{"compound": "clean Ru(0001)", "system": "reaction HfCp(OMe)3 → Hf(C5H5)(OMe)2* + OMe* (HfCp(OMe)3 = (cyclopentadienyl)trimethoxohafnium) at a full inhibitor layer of bis(dimethylamino)dimethylsilane (bound by SiMe2(NMe2)2 → SiC6H17N2* + ½ H2; 1.9 per nm²), in-plane cell area 1.57 nm²", "method": "r²SCAN+rVV10", "remark": "the inhibitors move aside, over an unknown barrier", "q_B(reacting Ru, TS) from Bader charge analysis [e]": 0.16, "q_B(reacting Hf, TS) from Bader charge analysis [e]": 2.47, "q_B(reacting O, TS) from Bader charge analysis [e]": -1.16}